Formula	Space group	Case	Functional	Remark	Result
HBr on the (0001) surface of θ-TaN with a full NH layer in the positions of the next N	-	non-dissociative adsorption, θ = 1.12 nm⁻²	r2SCAN+rVV10	an idealized termination; at best metastable, as a reacted form is lower in r2SCAN+rVV10	net charge of the adsorbed species by Bader partitioning -0.06 e; adsorption-induced work function change 0.69 eV
clean (111) surface of copper	-	reaction RuO4 → RuO3* + O* at a full inhibitor layer of butylamine (bound by BuNH2 → C4H10N* + ½ H2; 6.1 per nm²), less one molecule per cell,, cell footprint 1.48 nm², gas pressure set to 10 Pa	transition-state theory on rev-vdW-DF2//r2SCAN+rVV10	not checked against measurements; from a constrained structure, not a true saddle; the product can fall back, so it assumes a further step that takes 1 s; with estimated vibrations	log10(r_net / s⁻¹) per site at 150 °C, competing reactions neglected -8.0; log10(r_net / s⁻¹) per site at 250 °C, competing reactions neglected -6.3; log10(r_net / s⁻¹) per site at 350 °C, competing reactions neglected -5.2
surface of dried amorphous SiO2, with exposed Si atoms under strain and 1.4 free OH per square nanometre	-	C atom (bonded to H, O and C) of intact adsorbed butanal, surface coverage 0.69 nm⁻²	PBEsol ΔSCF on r2SCAN+rVV10 geometries	its lab check passed, but had no case like this; one small patch, and a learned potential made the glass; the surface is metastable, as it has a lower form; at best metastable, as a reacted form is lower; less sure, as electrons probably drifted into a level that the hole pulls down	C 1s XPS peak position on a binding-energy scale zeroed at the adsorbate-free surface's vacuum level and calibrated with one measured line 294.18 eV
the gas-phase dissociation CH2NMe2⁻ → NMe2⁻ + CH2	-	parent molecule: dimethylaminomethyl radical	ωB97M-V//ωB97X-D3(BJ)	not checked against measurements; the ion is at best metastable	dissociation energy D_0 3.33 eV
amorphous Al2O3 surface bearing 7.2 OH groups per nm²	-	reaction [C5H7O2]* + AlMe2(OiPr) → Me* + [C5H7O2]AlMe(OiPr)* (AlMe2(OiPr) = isopropoxodimethylaluminium) at a full inhibitor layer of acetylacetone (enol) (bound by Hacac + OH* → C5H7O2* + H2O; 3.6 per nm²), less one molecule per cell,, supercell area of 1.11 nm²	rev-vdW-DF2//r2SCAN+rVV10	not checked against measurements; one patch of a glass that a learned potential made; the slab has a lower form	reaction energy from the separated reactants to the adsorbed products -0.67 eV
baddeleyite-type HfO2	-	Sr(Hf), spin state with total moment 1 μB for defect charge +1 and 0 μB for defect charge 0, metastable form of the defect at charge 0	HISS	such values missed their lab check	Eem for electron capture at q = +1 (vertical, if radiative) 3.91 eV
Al3Ni	Pnma, #62	Va(Al), 8-fold site with point symmetry 1	r2SCAN + dilute-defect thermodynamics	this method missed its lab check on diffusion in compounds	effective defect formation energy E_f,eff from the local Arrhenius slope of concentration at 300 °C, stoichiometric compound 1.61 eV; apparent defect formation energy at 300 °C, 0.2 at.% excess Al 1.99 eV; apparent defect formation energy at 300 °C, 0.2 at.% excess Ni 1.33 eV
amorphous InGaZnO4 of low density (5.24 g/cm³)	-	O atom (bonded to 3 In; 3.54 Å from the defect) at an O vacancy holding one H (charge +1; as H on metal; the missing O was bonded to 1 In and 2 Zn; nearest metals Zn at 1.8 Å, In at 2.2 Å, Zn at 2.9 Å, Ga at 3.1 Å and Ga at 3.2 Å)	DFT-r2SCAN	not checked against measurements; a learned potential made the glass; without the cell's charged background, about 0.2 eV higher per unit of positive charge; with the core hole its sign may differ	initial-state O 1s core-level shift (CLS) from the mean O binding energy in the defect-free film -0.45 eV; O 1s binding energy shift without final-state effects, relative to the same atom in the absence of the defect 0.04 eV
4-atom Cu cluster on TiN(111), with a full layer of O in the places of the next N, and H on one O in three	-	minimum-energy configuration found, non-reacted with the surface	DFT-PBEsol	the same calculation in r2SCAN+rVV10 missed its lab check; the intact adatom is only metastable; an idealized termination	energy gain per atom on clustering of isolated adatoms (positive if clustering is favorable) 1.08 eV; single-atom removal energy, referenced to an isolated adatom on the surface 1.21 eV
β′-AgZn	-	-	DFT-r2SCAN	not checked against measurements	ρ₀λ product (constant mean free path approximation) 8.14 ×10⁻¹⁶ Ω m²
gas-phase reaction PhMe → cyclo[CCHCHCHCHCH] + CH3	-	-	RPBE//PBE0-D3(BJ)	not checked against measurements	ΔrH(298 K) 388.3 kJ/mol
Ti at the bcc Mo Σ3(110) twist grain boundary	-	area per solute atom of 0.84 nm²	DFT-r2SCAN	not checked against measurements	surface segregation energy from a substitutional site in bulk Mo, solute at its most stable site on either fracture surface (negative if bound) -0.07 eV